Computed values

Compound	Case	Functional	Remark	Result
H-covered Ge(001)-2×1, with its top layer of Si	reaction H* + H* → H2(g) (recombinative desorption; both atoms leave one Si atom) with both atoms from the first of two neighbouring top atoms that aren't dimerised (SiH-H and SiH-H), 2.56 nm² cell	ωB97M-V//r2SCAN+rVV10	r2SCAN+rVV10 missed its lab check on barriers; the saddle covers only part of the step	barrier height 2.11 eV; energy barrier of the reverse surface reaction, from adsorbed products 0.26 eV
N_O in amorphous In-Ga-Zn-O (In:Ga:Zn = 2:1:3)	at an O site originally bonded to Zn at 1.88 Å, Zn at 1.92 Å, In at 2.04 Å	HSE06 (relaxed in HSE06)	a learned potential made the glass; not checked against measurements, and a related check on crystals missed; one site in one model	(0/-) thermodynamic transition level below the conduction band edge 0.17 eV; (0/-) thermodynamic transition level above the valence band edge 2.15 eV
vacant O site with 2 additional H near the a-SiO₂/a-InGaZnO₄ interface (model #2)	1.7 Å into the amorphous SiO2 from interface 1	HSE06	one site in one model; a metastable level; the passivant doesn't stay bonded at the defect; includes a wider rearrangement of the stack; its depth differs with its charge; this method missed its lab check	(+3/+2) charge transition level above the a-InGaZnO₄ VBM 0.28 eV; (+2/0) charge transition level above the a-InGaZnO₄ VBM 2.13 eV
the reaction NH2N* → NH2* + N* on Ir(211)	-	optB88-vdW//rev-vdW-DF2	the same calculation in rev-vdW-DF2 missed its lab check	reaction barrier measured from the adsorbed reactant 0.57 eV